DFT results

Langmuir–Hinshelwood step Ir(CH2CHCH2)* + H* → Ir* + CH3CHCH2* over Si-terminated IrSi(011) (b < a < c cell) by optB88-vdW//rev-vdW-DF2 (remark: this method puts whole depositions too far uphill) -> reaction energy (each species adsorbed separately) 0.73 eV
unsupported (10-10) nanosheet of 6 cation layers taken from the wurtzite polymorph of ZnO (P6_3mc), 2×1 lateral supercell (A = 34 Å²), top and bottom surfaces each carrying 1 NH3 by r²SCAN+rVV10 (remark: the same calculation in HSE06 missed its lab check; sensitive to the arrangement of H; the k-mesh can miss a band edge) -> ionisation energy (from the bulk band edge, face with the higher vacuum level) 4.08 eV, ionisation energy (from the bulk band edge, face with the lower vacuum level) 4.06 eV
clean Si(001)-2×1, band of the wag of SiH2 bonded to C and Si (mixed with the rock of CH3 bonded to Si; one mode per cell) at the reacting site after the step SiH3CH3(g) → SiH2CH3* + H* (at the two atoms of one dimer (bare Si and bare Si)), 2.4 nm² cell by r²SCAN+rVV10 (remark: the product may have lower forms) -> harmonic wavenumber 668 cm-1, harmonic wavenumber with D in place of H 496 cm-1
amorphous InGaZnO4 of low density (4.75 g/cm³), In atom (bonded to 5 O at 2.02 to 2.22 Å), defect-free, quenched sample 7 by LAK on r²SCAN geometries (remark: such values missed their lab check, which had only other elements; a learned potential made the glass) -> quadrupole coupling C_Q of ¹¹⁵In -209 MHz
Ti-doped tetragonal ZrO2 (P42/nmc) with 6.25% of the cation sites substituted, -1% biaxial strain relative to the polar phase's (001) plane, lowest-energy orientation for this phase, one Zr30Ti2O64 SQS cell by r²SCAN+rVV10 -> volume per cation site 33.12 Å³, mean in-plane stress (positive if tensile) -3.8 GPa
a-In–Ga–Zn–O with cation ratio In:Ga:Zn = 2:2:1, O atom (bonded to 2 Ga and 1 Zn at 1.83 to 1.93 Å), melt-quench model no. 3, without defects by r²SCAN with semicore states (remark: such values missed their lab check; a learned potential made the glass) -> quadrupole coupling C_Q of ¹⁷O 4.93 MHz
the gas-phase reaction Ag(OMe) → AgH + HCHO by PBE0-D3(BJ) (remark: not checked against measurements) -> activation enthalpy at 298 K (one step) 110.3 kJ/mol, activation entropy at 298 K and 1 bar (one step) 1 J/(mol K)
gaseous As(vinyl)3⁺, doublet, cation of: trivinylarsine by ωB97X-D3(BJ) -> shortest As-C distance (center to ligand) 1.877 Å, longest As-C distance (center to ligand) 1.889 Å, smallest C-As-C angle 112 degrees, largest C-As-C angle 114 degrees
aqueous dissociation ([Cu(C2H7NO)(H2O)4]^2+ = [Cu(C2H7NO)(OH)(H2O)2]^+ + H2O + H^+), ligand, in any protonation state: ethanolamine by ωB97M-V/SMD//B3LYP-D4 with 12 explicit outer waters (remark: this method missed its lab check; the method's mean absolute error on like measurements is 1.6 log units) -> pKa at 25 °C 7.0, standard Gibbs energy of reaction at 25 °C 39.9 kJ/mol
N2H4 on an a-Si3N4 slab with 4.3 NH2 and 4.3 NH per nm², associative (non-dissociative) adsorption at 0.86 nm⁻² by ωB97M-V//r²SCAN+rVV10 (remark: not checked against measurements; one small patch, and a learned potential made the glass; the surface is metastable, as it has a lower form) -> adsorption energy (negative if bound) -0.82 eV
amorphous InZnO_x (In/Zn = 1/2), O atom (bonded to 1 In and 3 Zn; 3.18 Å from the defect) at an O vacancy (charge 0; the missing O was bonded to 2 In and 2 Zn; nearest metals Zn at 1.7 Å, In at 1.8 Å, In at 2.1 Å, Zn at 2.9 Å and Zn at 3.5 Å) by DFT-r2SCAN (remark: such values missed their lab check; a learned potential made the glass; it may ionize in a larger cell) -> quadrupole coupling C_Q of ¹⁷O 2.76 MHz, field-gradient asymmetry η 0.22
gas-phase dissociative electron attachment e⁻ + WOCl4(NCMe) → WOCl3(NCMe) + Cl⁻, NCMe: acetonitrile by PBE0-D3(BJ)//ωB97X-D3(BJ) (remark: not checked against measurements) -> thermochemical threshold energy at 0 K -1.00 eV